Calculated properties

orthorhombic V2O2ClBr (Pmm2), nanosheet, 1 layer by PBE+D3(BJ) -> net magnetization 0.67 μB/atom
B20 MnSi (P213), (001) surface, 9.0 Å film by LDA -> net magnetization 0.71 μB/atom
B2 MnNi by PBE -> net magnetization 2.16 μB/atom
CoHf, (110)-oriented film, about 9 Å thick, with Ga for the outermost Hf by PBEsol -> net magnetization 0.30 μB/atom
Cr3S4 (C2/m), (001) surface, 15.5 Å film by PBEsol (remark: not the ground state) -> net magnetization 1.07 μB/atom
α-MnTe (P6_3/mmc) by LDA (remark: not the ground state) -> net magnetization 1.94 μB/atom
IrMn (P4/mmm) by LDA (remark: doubtful) -> net magnetization 0.39 μB/atom
tetragonal FeMnTe2 (P-4m2) by LDA -> net magnetization 0.99 μB/atom